DFT results

Task: estimate the PBEsol result for hexagonal Ni₃Mo₂P (space group P6₃/mmc).
Answer: volume 11.7 Å³ per atom

Task: estimate the PBEsol result for MgCdAl3GaO8 (space group R3m) (remark: doubtful).
Answer: hole mass (harmonic mean over directions) 1.227 m_e

Measurements on Fe (bcc, Im-3m) find a mean surface energy of 2.1 J/m².
Task: estimate the EAM (force field) result for the cubic Fe (111) surface (space group Fm3̄m) (film thickness 5.9 Å).
Answer: surface energy 2.16 J/m²

Q: What does PBE+D3 give for Zn-site Sb (Sb_Zn) in smithsonite (ZnCO₃) (space group R3̄c) (1 out of 8)?
A: The net spin moment of the cell is 1 μB and the largest spin moment on one atom is 0.847 μB.